r2SCAN+U run on ScZrMoO6 (P42nm) finished: mean phonon frequency ⟨ω⟩ for Sc atoms = 264 cm-1, mean phonon frequency ⟨ω⟩ for Zr atoms = 200 cm-1, mean phonon frequency ⟨ω⟩ for Mo atoms = 245 cm-1, mean phonon frequency ⟨ω⟩ for O atoms = 424 cm-1
DFT-r2SCAN run on SiS2 (Pna21) finished: mean phonon frequency ⟨ω⟩ for Si atoms = 386 cm-1, mean phonon frequency ⟨ω⟩ for S atoms = 260 cm-1
DFT-r2SCAN run on Y5ScN6 (C2/m) finished: mean phonon frequency ⟨ω⟩ for Y atoms = 192 cm-1, mean phonon frequency ⟨ω⟩ for Sc atoms = 224 cm-1, mean phonon frequency ⟨ω⟩ for N atoms = 411 cm-1
DFT-r2SCAN run on KCuSe (P63/mmc) finished: mean phonon frequency ⟨ω⟩ for K atoms = 119 cm-1, mean phonon frequency ⟨ω⟩ for Cu atoms = 126 cm-1, mean phonon frequency ⟨ω⟩ for Se atoms = 134 cm-1
r2SCAN+U run on double perovskite Y2NiMnO6 finished: mean phonon frequency ⟨ω⟩ for Y atoms = 183 cm-1, mean phonon frequency ⟨ω⟩ for Ni atoms = 238 cm-1, mean phonon frequency ⟨ω⟩ for Mn atoms = 351 cm-1, mean phonon frequency ⟨ω⟩ for O atoms = 436 cm-1
DFT-r2SCAN run on ZrTi2Ni9 (R-3m) finished: mean phonon frequency ⟨ω⟩ for Zr atoms = 191 cm-1, mean phonon frequency ⟨ω⟩ for Ti atoms = 218 cm-1, mean phonon frequency ⟨ω⟩ for Ni atoms = 203 cm-1
DFT-r2SCAN run on Sc6SbO12 (R-3) finished: mean phonon frequency ⟨ω⟩ for Sc atoms = 236 cm-1, mean phonon frequency ⟨ω⟩ for Sb atoms = 232 cm-1, mean phonon frequency ⟨ω⟩ for O atoms = 420 cm-1
r2SCAN+rVV10 run on AgAuSe (P21) finished: mean phonon frequency ⟨ω⟩ for Ag atoms = 91 cm-1, mean phonon frequency ⟨ω⟩ for Au atoms = 82 cm-1, mean phonon frequency ⟨ω⟩ for Se atoms = 148 cm-1